Formula  Space group  Case  Method  Remark  Result
beta-Ga₂O₃  #12  Zn atom occupying a Ga lattice site paired with a Ge atom occupying a Ga lattice site  HSE06 hybrid DFT  shallow levels aren't counted  q_max (most positive stable charge) 2 e; min. stable charge state 0 e
(110)-oriented Cu₂In₂O₅ surface  #33  O-terminated, with Cu, InO (out of In₂O) and InO₃ beneath  r2SCAN meta-GGA  -  out-of-plane displacement of outer oxygen atoms (positive away from the slab centre) -0.11 angstrom
(100)-oriented NbIrSi surface  #62  Nb-terminated, with Ir beneath  r2SCAN meta-GGA  -  E_surf 3.21 J/m2
Rb₂Mo₃O₉(SeO₃)  #173  (101̄0) facet, terminated by O (out of MoO₄), with half a plane of Se, O, MoO₃ (out of MoO₄) and MoO₂ beneath, from the bulk band edges  r2SCAN meta-GGA  -  electron affinity χ 4.46 eV
orthorhombic LaInO₃  -  Sn atom occupying an In lattice site, under the most favorable growth conditions for the defect  r2SCAN with HSE06 band edges  further charges may be stable  E_form at the VBM (q = +1) -2.80 eV; E_form at the VBM (q = -1) 5.85 eV
(011̄2)-oriented CrSn₃(PO₄)₆ surface  #146  O-terminated, with half a plane of O and O beneath and, on the other side, terminated by half a plane of O, with O beneath  r2SCAN meta-GGA  -  surface energy averaged over both terminations 0.79 J/m2; mean tensile surface stress τ (in-plane average) 1.1 N/m
(001)-oriented Ag₂CuSnSe₄ surface  #82  AgCu-terminated, with 2 Se beneath and, on the other side, terminated by 2 Se, with AgSn beneath  r2SCAN+rVV10  -  surface energy averaged over both terminations 0.54 J/m2; mean tensile surface stress τ (in-plane average) 0.4 N/m
La10Si8O3  P6/mmm  dilute Y solute  r2SCAN meta-GGA  it replaces La; with a chemical potential of -0.99 eV for the replaced atom  heat of solution ΔH_sol from the pure element -1.64 eV
Ba11In6O3  I4/mcm  (110) surface, ending in Ba over Ba6O4 and, on the other side, ending in Ba4In4 over In  r2SCAN meta-GGA  -  surface energy averaged over both terminations 0.54 J/m2; mean tensile surface stress τ (in-plane average) 0.7 N/m
Ba2AgGa  R3m  -  r2SCAN+rVV10  -  magnetic moment per atom 0.04 μB/atom
WSeS  P-3m1  W vacancy  r2SCAN+rVV10 with HSE06 band edges  -  ZPL (h⁺ capture at q = -2) 0.94 eV; Franck–Condon shift for hole capture at charge -2 0.10 eV; average phonon energy ⟨ħω⟩ for hole trapping at a defect of charge -2 20 meV; classical barrier for nonradiative hole capture in charge state -2 1.66 eV; PL band maximum ħω_max for radiative capture of a VBM hole in charge state -2 0.84 eV; PL FWHM (300 K, hole capture, initial charge -2) 0.18 eV
(111̄)-oriented Cu₂ZnSiSe₃S surface  #8  terminated by half a plane of Zn, with S beneath, from the bulk band edges  HSE06 hybrid DFT  -  electron affinity χ 3.96 eV